the reaction AlH(N(CH3)3)* → AlH* + N(CH3)3* on Mo(110) / harmonic transition-state theory on RPBE//rev-vdW-DF2 / log10 of the forward rate constant in s⁻¹ (200 °C): 0.8 / log10 of the forward rate constant in s⁻¹ (300 °C): 3.0 / log10 of the forward rate constant in s⁻¹ (400 °C): 4.5 / log10 of the backward rate constant in s⁻¹ (300 °C, per site at unit coverages): 10.1
CHCCCHCC* dissociation into CCCHCC* and CH* on Ru(10-11) / harmonic transition-state theory on optB88-vdW//rev-vdW-DF2 (remark: the same calculation in rev-vdW-DF2 missed its lab check on barriers; no saddle, as the path falls straight to the products) / log10 of the forward rate constant in s⁻¹ (200 °C): 1.4 / log10 of the forward rate constant in s⁻¹ (300 °C): 3.4 / log10 of the forward rate constant in s⁻¹ (400 °C): 4.8 / log10 of the backward rate constant in s⁻¹ (300 °C, per site at unit coverages): -0.8
SiF* → F* + Si* on Ir(111) / harmonic transition-state theory on RPBE//rev-vdW-DF2 / log10 of the forward rate constant in s⁻¹ (200 °C): -10.2 / log10 of the forward rate constant in s⁻¹ (300 °C): -6.1 / log10 of the forward rate constant in s⁻¹ (400 °C): -3.3 / log10 of the backward rate constant in s⁻¹ (300 °C, per site at unit coverages): 11.6
O-transfer step from adsorbed HCOOH to the Rh(111) surface, HCOOH* → CHOH* + O* / harmonic transition-state theory on rev-vdW-DF2 (remark: this method missed its lab check on barriers) / log10 of the forward rate constant in s⁻¹ (200 °C): 1.3 / log10 of the forward rate constant in s⁻¹ (300 °C): 3.2 / log10 of the forward rate constant in s⁻¹ (400 °C): 4.5 / log10 of the backward rate constant in s⁻¹ (300 °C, per site at unit coverages): 5.2 / log10 of the reaction probability per collision from the gas (300 °C): -7.0
reaction cyclo[C(CH2CH3)(Si)CHCHCHCH]* → (EtCp)* + Si* on Ni/Si-terminated NiSi(010) (axes b < a < c) / harmonic transition-state theory on r2SCAN+rVV10//rev-vdW-DF2 (remark: the same calculation in rev-vdW-DF2 missed its lab check on barriers) / log10 of the forward rate constant in s⁻¹ (200 °C): 6.8 / log10 of the forward rate constant in s⁻¹ (300 °C): 8.0 / log10 of the forward rate constant in s⁻¹ (400 °C): 8.9 / log10 of the backward rate constant in s⁻¹ (300 °C, per site at unit coverages): 3.5